Calculated properties

At the PBEsol ΔSCF on r2SCAN+rVV10 geometries level, a Pt atom (bonded to 4 C, and to 4 Mo of the surface) of intact adsorbed Pt(MeCp)Me3 on bare Mo(110) (coverage 0.89 per nm²) (remark: its lab check passed, but had no case like this; partly dissociated, with a bond stretched by over 18%; its calibration, in a metal, may not carry over; less sure for a transition metal in a compound) shows a Pt 4f7/2 binding energy (referenced to the Fermi level, calibrated to one measured line) of 72.63 eV.

At the rev-vdW-DF2 level, CH2CH2I on F/Rh(111) at an F precoverage of 9.9 atoms/nm² (1.01 nm² cell) shows an adsorbate net charge from Bader charge analysis of 0.62 e, an adsorption-induced work function change of -1.25 eV and a harmonic ν_max of the adsorbate of 3047 cm-1.

At the DFT-r2SCAN level, Ti2AlN (titanium aluminum nitride) in P6_3/mmc, no. 194 (MAX-phase structure, in shear on (0001) along [2-1-10], other stresses relaxed) shows a modulus of rigidity at low strain of 139 GPa.

According to rev-vdW-DF2, (allyl)(cyclopentadienyl)palladium adsorbed on bare Cu(111) (coverage 1.14 per nm², intact) (remark: the same calculation in r2SCAN+rVV10 missed its lab check; partly dissociated, with a bond stretched by over 18%) has an adsorption energy E_ads (negative = exothermic) of -1.36 eV.

At the PBEsol on HSE06 geometries level, the N–Zr complex (N(O)–Zr(Al)) in alpha-alumina (charge +1, spin 1/2, about C1 symmetry) shows a total spin-up minus spin-down population of the Al atoms of 0.01 electrons, a total spin-up minus spin-down population of the N atoms of 0.73 electrons, a total spin-up minus spin-down population of the O atoms of 0.25 electrons and a total spin-up minus spin-down population of the Zr atoms of 0.02 electrons.

According to RPBE//rev-vdW-DF2, SiH2I2* → SiHI2* + H* on Ni-precovered, Si-terminated NiSi2(111) (15.6 Ni/nm²) (1.15 nm² cell) (remark: an adsorbed state may be short-lived; it may split as it lands) has a transition-state energy relative to the adsorbed reactant of 0.08 eV.

At the DFT-r2SCAN level, vacancy-assisted Ir migration in Mo2C (dimolybdenum carbide) in Pbcn, no. 60 (on Mo's site, paired with a vacancy of Mo, axes a < c < b) (remark: this method missed its lab check) shows a diffusion activation energy at constant vacancy concentration of 2.19 eV.

According to RPBE on rescaled r2SCAN geometries, N trapped at a vacancy in Re in P63/mmc (vacancies in equilibrium, under 1 bar each of NH3 and H2, if no compound forms) (remark: not checked against measurements) has a log10 of the equilibrium concentration of dissolved N in atoms per host atom at 100 °C of -42.7, a log10 of the equilibrium concentration of dissolved N in atoms per host atom at 400 °C of -22.8 and a log10 of the equilibrium concentration of dissolved N in atoms per host atom at 800 °C of -13.4.

According to r2SCAN on r2SCAN+rVV10 geometries, one Kr atom in amorphous SnO2 (at one cell's lowest site, centred 2.69 Å from the nearest atom of the undisturbed glass, closest contact Kr to O 2.83 Å) (remark: not checked against measurements; a learned potential made the glass) has a binding energy of the dissolved species in the host (free gas as zero, negative if bound) of 0.70 eV.

According to r2SCAN-D4//ωB97X-D3(BJ), vapor-phase SiHCl insertion into a bond of Sn(CH3)4 producing Sn(SiHClCH3)(CH3)3 has an enthalpy of reaction at 298 K of -249.8 kJ/mol.

At the DFT-HSE06 level, a Ga vacancy close to the interface between an amorphous Al2O3 layer and the amorphous InGaZnO4 beneath it (2.2 Å into the amorphous InGaZnO4 from interface 1) (remark: one site in one model; the glass itself may hold the carrier; includes a wider rearrangement of the stack; an unsure charge correction; this method missed its lab check) shows an Et − Ev (+1/-1), a-InGaZnO4 of 1.67 eV and an Et − Ev (0/-1), a-InGaZnO4 of 1.69 eV.

According to r2SCAN+rVV10, initially bare Ir(100), after adsorbing 10.2 I per nm² (1.18 nm² cell) (remark: a rebuilt layer, which a real surface needn't reach) has a mean QTAIM (Bader) atomic charge in the starting surface, surface Ir subsequently bonded to 1 added I of -0.06 e, a mean net atomic charge (Bader) after modification, surface Ir with 1 added I neighbours of -0.02 e, an avg. Ir-Ir back bond length, surface before modification, intact bonds, surface Ir with 1 added I of 2.672 Å and a dbb(Ir–Ir), mean over intact back bonds, after modification, surface Ir bonded to 1 added I of 2.682 Å.

At the r2SCAN+rVV10 level, a C atom (in C6H18N3Si; bonded to 3 H and N; one of 6 alike) of the adsorbed product of the step N-H* + SiH(NMe2)3 → N-Si(NMe2)3* + H2 on β-Si3N4(0001) (6.0 NH2/nm², 6.0 NH/nm²) (coverage 0.67 per nm²) (remark: the product may have lower forms) shows a minimum C–H bond length of 1.09 Å, a C-H bond length (max) of 1.10 Å, a C-N bond distance of 1.45 Å and a height z (z = 0 at the top heavy atom of the adsorbate-free surface) of 3.7 Å.

According to DFT-r2SCAN, a Zn atom (neighbours O at 1.92, 1.96 and 1.97 Å; nearest metal Zn at 2.91 Å; 4.09 Å from the defect) at an O vacancy holding one H (charge 0; as H on metal; the missing O was bonded to 1 In and 3 Zn; nearest metals Zn at 1.9 Å, Zn at 2.2 Å, Zn at 2.2 Å, In at 2.7 Å and Zn at 3.1 Å) in amorphous In-Zn oxide (In:Zn = 1:5) (remark: not checked against measurements; a learned potential made the glass; it may ionize in a larger cell; the isotropic part lacks core polarization; this form is never the stable one in HSE06) has a zinc-67 isotropic hyperfine constant of 159 MHz, a smallest-magnitude principal component of the zinc-67 hyperfine interaction of 151 MHz, an intermediate-magnitude principal value of the ⁶⁷Zn hyperfine tensor of 154 MHz and a ⁶⁷Zn hyperfine coupling Azz (largest-magnitude principal value) of 172 MHz.

At the rev-vdW-DF2 level, the band of the antisymmetric Ti-Cl stretch of Cl bonded to Ru and Ti (one mode per cell) at the reacting site before the step TiCl2* → TiCl* + Cl* (earlier: TiCl4 dissociates at its bond to Cl, then the fragment gives Cl to the face) on bare Ru(0001) (1.0 nm² cell) (remark: such values missed their lab check in r2SCAN+rVV10) shows a harmonic vibrational wavenumber ν̃ of 373 cm-1.

According to rev-vdW-DF2//r2SCAN+rVV10, the etch step (*Ge)GeH2Cl + HF(g) → *GeH + GeH2ClF(g) (HF breaking the last Ge-Ge back bond) on Ge(111), with one H on each top Ge atom (1.25 nm² cell) (remark: not checked against measurements) has a ΔE_ads prior to reaction (< 0 when bound) of -0.29 eV, a reaction energy from separated reactants to separated products of 0.15 eV, a reaction energy from separated reactants to adsorbed products of -0.02 eV and an E_des of the gaseous product of 0.17 eV.